Compound & Space group & Method & Remark & Result \\
\hline
hafnium nitride & P6$_3$/mmc & GGA-PBEsol & doubtful & average band velocity magnitude at E$_F$ 5.044 10⁵ m/s \\
WC-type vanadium nitride & - & RPBE & - & average band velocity magnitude at E$_F$ 2.420 10⁵ m/s \\
CuAu-type LiBi & - & GGA-PBE & - & average band velocity magnitude at E$_F$ 13.79 10⁵ m/s \\
NiAg$_3$ & Pm$\bar{3}$m & GGA-PBEsol & - & average band velocity magnitude at E$_F$ 4.944 10⁵ m/s \\
InGaNSb & P3m1 & RPBE+D3 & doubtful & average band velocity magnitude at E$_F$ 4.332 10⁵ m/s \\
BaPb & Cmcm & GGA-PBE & doubtful & average band velocity magnitude at E$_F$ 3.980 10⁵ m/s \\
Ti$_2$MnCo & P4/mmm & r²SCAN & - & average band velocity magnitude at E$_F$ 3.885 10⁵ m/s; largest on-site spin moment 1.030 μB \\
titanium monoselenide & P6$_3$/mmc & r²SCAN & doubtful & average band velocity magnitude at E$_F$ 2.579 10⁵ m/s \\
alpha′-Ag3In & Pm-3m & PW91 & - & average band velocity magnitude at E$_F$ 11.83 10⁵ m/s \\
HfCd & P4/nmm & WC & doubtful & average band velocity magnitude at E$_F$ 4.519 10⁵ m/s \\
tin antimonide & P4/mmm & GGA-PBE & doubtful & average band velocity magnitude at E$_F$ 11.38 10⁵ m/s \\
D022 vanadium trialuminide & I4/mmm & r²SCAN & - & average band velocity magnitude at E$_F$ 2.228 10⁵ m/s \\
AuCu3-type ScIn3 & Pm-3m & GGA-PBEsol & doubtful & average band velocity magnitude at E$_F$ 5.750 10⁵ m/s \\
barium monosilicide & Cmcm & BLYP & doubtful & average band velocity magnitude at E$_F$ 3.149 10⁵ m/s \\
AuBi$_2$ & Fm$\bar{3}$m & GGA-PBEsol & - & average band velocity magnitude at E$_F$ 12.65 10⁵ m/s \\
AuInTe$_2$ & P3m1 & LDA & doubtful & average band velocity magnitude at E$_F$ 3.154 10⁵ m/s \\